BaV8O16 (space group P-1); r2SCAN+U; electron density of states mass: 6.8 m_e; effective density of conduction states at 300 K: 4.5e+20 per cm³; distance to the next conduction band of its spin: 0.04 eV; distance to the conduction bottom of the other spin: 0.87 eV; hole mass: 5.2 m_e; hole density of states mass: 3.7 m_e
Ta2VO6 (space group P-31m); r2SCAN+U; electron density of states mass: 17 m_e; effective density of conduction states at 300 K: 1.7e+21 per cm³; distance to the next conduction band of its spin: 0.00 eV; hole density of states mass: 41 m_e; effective density of valence states at 300 K: 6.6e+21 per cm³; distance to the next valence band of its spin: 0.00 eV